| Formula | Space group | Method | Remark | net magnetic moment μ [μB per atom] | experiment |
|---|---|---|---|---|---|
| monoclinic ScNbI6 | P2/m | r2SCAN+D4 | - | 0.00 | - |
| rhombohedral KInZr2O6 | R-3 | r2SCAN+rVV10 | - | 0.00 | - |
| cubic Cs2CoMnF6 | Fm-3m | r2SCAN+rVV10 | - | 0.20 | Cs2CoMnF6 (12R, R-3m): saturation moment per atom 0.199 μB |
| tetragonal CsTaN2 | I-42d | r2SCAN+rVV10 | - | 0.00 | - |
| YCd2 | P6/mmm | r2SCAN meta-GGA | - | 0.07 | - |
| Ni7Si4P8 | C2/m | DFT (PBE) | - | 0.00 | - |
| tetragonal Rb2W2NCl5 | P4/mmm | r2SCAN+U+rVV10 | - | 0.00 | - |
| orthorhombic beryllium carbonate (BeCO3) | Ama2 | DFT (PBE) | - | 0.00 | - |
| cubic Rb2KTlF6 | Fm-3m | r2SCAN0 | - | 0.00 | - |
| double perovskite LiSm2IrO6 | - | r2SCAN meta-GGA | 4f moments left out | 0.00 | - |
| triclinic iron pyroborate (Fe2B2O5) | P-1 | r2SCAN meta-GGA | - | 0.00 | - |
| BaGa2Ge4 | C2/m | DFT (PBEsol) | - | 0.00 | - |
| RhZr3Te2 | P4mm | rev-vdW-DF2 | - | 0.00 | - |
| tetragonal CrSI | P42/mmc | DFT (PBE) | - | 1.00 | - |
| hexagonal Ra2FeRuO6 | P-6m2 | r2SCAN+U | - | 0.00 | - |
| Cs2Cu2SnSe4 | Cm | HSE06 hybrid DFT | - | 0.00 | - |
| orthorhombic Rb2CuP | Cmcm | DFT (PBE) | - | 0.00 | - |
| K9Pb | P-1 | r2SCAN meta-GGA | - | 0.00 | - |
| orthorhombic ScThS3 | Cmcm | r2SCAN+rVV10 | - | 0.00 | - |
| hexagonal Ba3Ti3O6(BO3)2 | P-62m | r2SCAN meta-GGA | - | 0.00 | - |
| cubic Y7Ni8Zn14 | Fm-3m | r2SCAN meta-GGA | - | 0.00 | - |
| triclinic MgAl2GeO6 | P-1 | r2SCAN meta-GGA | - | 0.00 | - |
| tetragonal Zr2PtIn8 | P4/mmm | r2SCAN meta-GGA | - | 0.00 | - |
| hexagonal vanadium arsenide (VAs) | P63/mmc | DFT (PBEsol) | - | 0.00 | - |
| monoclinic NiCoF5 | Cc | r2SCAN+U | - | 0.00 | - |
| LuZrCo4B4 | P4/mmm | r2SCAN meta-GGA | - | 0.00 | - |
| SrNiF4 | Cmc21 | r2SCAN+U | - | 0.00 | - |
| monoclinic RbAg3Se2 | C2/m | r2SCAN+rVV10 | - | 0.00 | - |
| cubic ErTmAu2 | Fm-3m | DFT (PBE) | 4f moments left out | 0.00 | - |
| orthorhombic TaOsP | Pnma | DFT (PBE) | - | 0.00 | - |
| rhombohedral Tl2GeTeO6 | R3 | r2SCAN+rVV10 | - | 0.00 | - |
| monoclinic V2Br5Cl | Cm | r2SCAN+U+rVV10 | the magnetic order is undecided | 0.50 | - |